Simulation summary

Crystal  Space group  Case  Method  Aluminum-27 nuclear quadrupole coupling eQV_zz/h [MHz]  Asymmetry of the EFG tensor  Spin density integrated over the atom's Voronoi cell [electrons]  Integrated s spin density inside the atomic PAW sphere [electrons]  N<sub>p</sub>↑ − N<sub>p</sub>↓ in the atom's PAW sphere [electrons]
wurtzite aluminum nitride  P6<sub>3</sub>mc  Hf–Hf complex (Hf<sub>Al</sub>–Hf<sub>Al</sub>), charge -1, spin 1/2, about Cs symmetry, nucleus: Al with 4 N at 1.80 to 1.90 Å, 3.2 Å from the atom with the most spin, mean of 2 alike  hybrid DFT (HSE06)  4.12  0.66  0.004  0.002  0.002